Calculated properties

Task: estimate the EV93 result for Pd_Ni (site 1 of 2) in Ni2P3Zr2 [P-1] (site fraction 1/8).
Answer: density of states N(E) averaged over approximately EF ± 0.4 eV 0.452 states/eV per atom

Task: estimate the PBEsol result for Ca_La (9-fold site) in Ge3La2Pt2 [P21/m] (site fraction 1/8).
Answer: density of states N(E) averaged over approximately EF ± 0.4 eV 0.409 states/eV per atom

Q: What does OFR2 give for Y4IrSe3 [Cmmm]?
A: The density of states N(E) averaged over approximately EF ± 0.4 eV is 0.615 states/eV per atom.

Q: What does r²SCAN give for Vac_In (q = 0) (next to 1 Hg and 5 Te) in HgIn4Te3 [P2/c] (supercell size: 32 atoms)?
A: The density of states N(E) averaged over approximately EF ± 0.4 eV is 0.353 states/eV per atom.